compound, space group, system, functional, result
dinickel phosphide (Ni₂P), I4/mcm, on the lattice of Ni2B, PBEsol, electronic density of states near the Fermi level (within about 0.2 eV) 0.287 states/eV per atom
RuFe₂ZnC, P4/mmm, -, r2SCAN, electronic density of states near the Fermi level (within about 0.2 eV) 0.649 states/eV per atom; degree of spin polarisation around EF -43.14 %; largest atomic spin magnetic moment 2.376 μB
Mg2In3, R-3m, -4.5% biaxial strain in the (11-20) plane, GAM, electronic density of states near the Fermi level (within about 0.2 eV) 0.388 states/eV per atom
ScHf₂As, Cmcm, -, r²SCAN+D3(BJ), electronic density of states near the Fermi level (within about 0.2 eV) 0.846 states/eV per atom
Cd6Co, R-3, -, HSE12s, electronic density of states near the Fermi level (within about 0.2 eV) 0.332 states/eV per atom; largest atomic spin magnetic moment 2.102 μB
SrCu, P6₃/mmc, -, PBEsol+SOC, electronic density of states near the Fermi level (within about 0.2 eV) 0.570 states/eV per atom
Fe₅Al₃, Cmmm, +1.5% uniaxial strain along [001], PBEsol, electronic density of states near the Fermi level (within about 0.2 eV) 0.983 states/eV per atom; degree of spin polarisation around EF -30.16 %; largest atomic spin magnetic moment 2.023 μB; energy difference ΔE with respect to the unstrained lattice 2.413 meV atom⁻¹; uniaxial tensile stress (negative in compression) 4.599 GPa
Y3PdAg2, P4/mmm, on the lattice of Y3PdZn2, WC, electronic density of states near the Fermi level (within about 0.2 eV) 0.730 states/eV per atom